Calculated properties

Crystal  Space group  Case  Functional  Result
RuPrBa2O6  P4/mmm  +4.5% [100] uniaxial strain, lateral dimensions fixed  PBEsol  nearest-neighbor distance averaged over all atoms 2.221 Å; shortest Ru–neighbor distance in the first coordination shell 2.010 Å; longest center-to-vertex distance in the Ru coordination polyhedron 2.089 Å
orthorhombic nickel germanide  Pnma  +2% equibiaxial strain in (001), other strain components zero  r²SCAN  nearest-neighbor distance averaged over all atoms 2.346 Å; shortest Ni–neighbor distance in the first coordination shell 2.346 Å; longest center-to-vertex distance in the Ni coordination polyhedron 2.845 Å